Computed values

HSE06 gives tetragonal Ga4Pb (I4/m, tetragonal) (using the Al4Pb cell parameters) a density of states N(E) averaged over approximately EF ± 0.2 eV of 0.345 states/eV per atom.
r2SCAN gives orthorhombic Al3BP3N (Pmm2, orthorhombic) an atomic volume of 15.6 A^3/atom.